First-principles data

Pd15PtSn4 (P4/mmm, No. 123) was studied in DFT (r2SCAN), where its shortest Pd–Pd distance equals 2.78 angstrom, its closest Pd–Pt contact distance equals 2.78 angstrom and its closest Pd–Sn contact distance equals 2.78 angstrom.
Within DFT (r2SCAN), Ce2PPt8 (Amm2, No. 38) is found to have a closest Pt–P contact distance of 2.21 angstrom, a shortest Pt–Pt distance of 2.66 angstrom and a closest Ce–Pt contact distance of 3.01 angstrom.
Ni2VS3 (P21/m) was studied in r2SCAN+rVV10, where its closest Ni–S contact distance equals 2.18 angstrom and its closest V–S contact distance equals 2.24 angstrom.
Br8KMn2Pb (P-3, No. 147) was studied in r2SCAN+U+rVV10, where its closest Mn–Br contact distance equals 2.43 angstrom, its closest Pb–Br contact distance equals 2.89 angstrom and its closest K–Br contact distance equals 3.83 angstrom.
Within r2SCAN+U, CuMnO7P2 (C2, No. 5) is found to have a closest P–O contact distance of 1.51 angstrom, a closest Cu–O contact distance of 1.99 angstrom and a closest Mn–O contact distance of 2.04 angstrom.
Within DFT (r2SCAN), Zr4GaGeC2 (P-6m2) is found to have a closest Zr–C contact distance of 2.30 angstrom, a closest Zr–Ge contact distance of 2.90 angstrom and a closest Zr–Ga contact distance of 2.97 angstrom.
C12H8CdN4O2 (P21/c, No. 14) was studied in r2SCAN+rVV10, where its closest C–H contact distance equals 1.08 angstrom, its closest C–O contact distance equals 1.27 angstrom, its closest C–N contact distance equals 1.33 angstrom, its shortest C–C distance equals 1.38 angstrom and its closest Cd–N contact distance equals 2.30 angstrom.
Mn4N2NiZn (P-6m2, No. 187) was studied in DFT (r2SCAN), where its closest Mn–N contact distance equals 2.00 angstrom, its closest Mn–Ni contact distance equals 2.53 angstrom and its closest Mn–Zn contact distance equals 2.71 angstrom.
Within r2SCAN+rVV10, Ba6Bi2NSb (P21/c, No. 14) is found to have a closest Ba–N contact distance of 2.79 angstrom, a closest Ba–Sb contact distance of 3.34 angstrom and a closest Ba–Bi contact distance of 3.50 angstrom.
Within DFT (r2SCAN), AlCu2Pt (F-43m, No. 216) is found to have a closest Cu–Al contact distance of 2.57 angstrom, a shortest Cu–Cu distance of 2.57 angstrom and a closest Cu–Pt contact distance of 2.57 angstrom.
Within DFT (r2SCAN), AlAu4LaMg2 (R-3m, No. 166) is found to have a closest Mg–Au contact distance of 2.72 angstrom, a closest Au–Al contact distance of 2.73 angstrom and a closest La–Au contact distance of 3.19 angstrom.
Within r2SCAN+U+rVV10, Br6KLi2Mn (P-1, No. 2) is found to have a closest Mn–Br contact distance of 2.49 angstrom, a closest Li–Br contact distance of 2.58 angstrom and a closest K–Br contact distance of 3.21 angstrom.
Br3IPt (Cc, No. 9) was studied in r2SCAN+rVV10, where its closest Pt–Br contact distance equals 2.45 angstrom and its closest Pt–I contact distance equals 2.63 angstrom.
Within DFT (r2SCAN), Ca3Cu3Rh (C2/m, No. 12) is found to have a shortest Cu–Cu distance of 2.40 angstrom, a closest Rh–Cu contact distance of 2.45 angstrom and a closest Ca–Cu contact distance of 2.92 angstrom.
Within DFT (r2SCAN), BNd3O9W (P63, No. 173) is found to have a closest B–O contact distance of 1.37 angstrom, a closest W–O contact distance of 1.88 angstrom and a closest Nd–O contact distance of 2.35 angstrom.
Within DFT (r2SCAN), F8GeZn3 (Cm, No. 8) is found to have a closest Ge–F contact distance of 1.82 angstrom and a closest Zn–F contact distance of 1.85 angstrom.
Within DFT (r2SCAN), Ga4PdPt3Y2 (P-4m2, No. 115) is found to have a closest Pt–Ga contact distance of 2.44 angstrom, a closest Pd–Ga contact distance of 2.51 angstrom and a closest Y–Pt contact distance of 3.13 angstrom.
Ba3Pt8In (R3m) was studied in DFT (r2SCAN), where its shortest Pt–Pt distance equals 2.72 angstrom, its closest Pt–In contact distance equals 3.17 angstrom and its closest Ba–Pt contact distance equals 3.18 angstrom.
Br5Fr2INb (I4mm, No. 107) was studied in r2SCAN+rVV10, where its closest Nb–Br contact distance equals 2.58 angstrom, its closest Nb–I contact distance equals 2.82 angstrom and its closest Fr–Br contact distance equals 3.88 angstrom.
Within r2SCAN+rVV10, Bi3SbTe2Y6 (C2/m, No. 12) is found to have a closest Y–Sb contact distance of 3.06 angstrom, a closest Y–Bi contact distance of 3.08 angstrom and a closest Y–Te contact distance of 3.13 angstrom.
Cu2GeS3 (P31m) was studied in DFT (r2SCAN), where its closest Ge–S contact distance equals 2.20 angstrom and its closest Cu–S contact distance equals 2.23 angstrom.
Within DFT (r2SCAN), CuInY (P63/mmc, No. 194) is found to have a closest Cu–In contact distance of 2.65 angstrom and a closest Y–Cu contact distance of 3.19 angstrom.
Cu3Ge2Zr (C2/m, No. 12) was studied in DFT (r2SCAN), where its closest Cu–Ge contact distance equals 2.32 angstrom and its closest Zr–Ge contact distance equals 2.80 angstrom.
Ag2Mg13 (P-1, No. 2) was studied in DFT (r2SCAN), where its closest Mg–Ag contact distance equals 2.83 angstrom and its shortest Mg–Mg distance equals 2.94 angstrom.
Within r2SCAN+rVV10, RbAcMgSe3 (P21/m) is found to have a closest Mg–Se contact distance of 2.51 angstrom, a closest Ac–Se contact distance of 3.07 angstrom and a closest Rb–Se contact distance of 3.49 angstrom.
Cu8La3Zn (P3m1, No. 156) was studied in DFT (r2SCAN), where its shortest Cu–Cu distance equals 2.51 angstrom, its closest Cu–Zn contact distance equals 2.81 angstrom and its closest La–Cu contact distance equals 2.92 angstrom.
BiCd2O6Tl (P21/c, No. 14) was studied in DFT (r2SCAN), where its closest Bi–O contact distance equals 2.10 angstrom, its closest Tl–O contact distance equals 2.17 angstrom and its closest Cd–O contact distance equals 2.24 angstrom.
CrO5TiY (Pbam, No. 55) was studied in r2SCAN+U, where its closest Ti–O contact distance equals 1.77 angstrom, its closest Cr–O contact distance equals 1.95 angstrom and its closest Y–O contact distance equals 2.31 angstrom.
Ag4BrCl6 (Cm) was studied in r2SCAN+rVV10, where its closest Ag–Cl contact distance equals 2.45 angstrom and its closest Ag–Br contact distance equals 2.59 angstrom.
Within r2SCAN+U, F9Mg2Tl3V (P-3m1, No. 164) is found to have a closest Mg–F contact distance of 2.02 angstrom, a closest V–F contact distance of 2.12 angstrom and a closest Tl–F contact distance of 2.90 angstrom.
Within DFT (r2SCAN), In3Mg2Sn3 (Pmmm, No. 47) is found to have a shortest In–In distance of 3.13 angstrom, a closest Mg–Sn contact distance of 3.14 angstrom and a closest In–Sn contact distance of 3.16 angstrom.
Ce2Li3NaSe6 (C2/m, No. 12) was studied in DFT (r2SCAN), where its closest Ce–Se contact distance equals 2.70 angstrom, its closest Li–Se contact distance equals 2.71 angstrom and its closest Na–Se contact distance equals 2.95 angstrom.